* 51R-silicon carbide (R3m): r2SCAN conduction-band Fröhlich electron–phonon coupling constant 0.473, conduction-band polaron binding energy 58 meV, electron-polaron mass m_pol 0.62 m₀, effective LO phonon energy ħω_LO 121 meV
* K3BaCu7S6 (C2/m), holes: r²SCAN+SOC (remark: The undoped crystal's own electrons and holes change the coefficient by 10 μV/K or more up to 10¹⁸ per cm³ at 300 K, up to 10¹⁹ at 600 K and up to 10²⁰ at 900 K, and the second set's often at heavier doping and lower temperature too. Those values, of which some even have their sign reversed, hang on the gap, and on giving electrons and holes the same relaxation time. r2SCAN usually makes a gap too narrow. HSE06 gives these bands a gap of 1.12 eV) thermoelectric power at 600 K and a carrier density of 1e+18 cm⁻³ -101 uV/K, thermoelectric power at 600 K and a carrier density of 1e+19 cm⁻³ 185 uV/K, thermoelectric power at 600 K and a carrier density of 1e+20 cm⁻³ 248 uV/K, thermoelectric power at 600 K and a carrier density of 1e+21 cm⁻³ 89 uV/K
* SrZnAsO5H (P2_12_12_1): r2SCAN clamped-ion dielectric permittivity ε(∞) 3.19, ε0 − ε∞ 6.75, optical index n 1.79, optical anisotropy Δn 0.022, below-gap reflectance 0.080, high-frequency polarizability α∞ 10.8 Å³ per formula unit
* barium strontium oxide (Ba3Sr4O7) (Immm): r2SCAN average volume per atom 19.0 Å³ per atom
* wurtzite-derived magnesium germanium nitride: r2SCAN εs 8.7
* rubidium cadmium chloride (Rb3Cd2Cl7) (I4/mmm), electron carriers: HSE06+SOC thermoelectric power at 300 K and a carrier density of 1e+18 cm⁻³ -410 uV/K, thermoelectric power at 300 K and a carrier density of 1e+19 cm⁻³ -220 uV/K, thermoelectric power at 300 K and a carrier density of 1e+20 cm⁻³ -71 uV/K
* α-AgSbS2 (C2/c), holes: r²SCAN+SOC max. power factor/τ (T = 300 K) 18 ×10¹⁰ W/(m K² s), max. power factor/τ (T = 600 K) 32 ×10¹⁰ W/(m K² s), max. power factor/τ (T = 900 K) 37 ×10¹⁰ W/(m K² s)
* AlSr3HO4 (I4/mcm): r2SCAN vib. free energy (50 K) 68 meV/atom, vib. free energy (100 K) 66 meV/atom, vib. free energy (200 K) 55 meV/atom, vib. free energy (298 K) 35 meV/atom, vib. free energy (600 K) -59 meV/atom, vib. free energy (1000 K) -238 meV/atom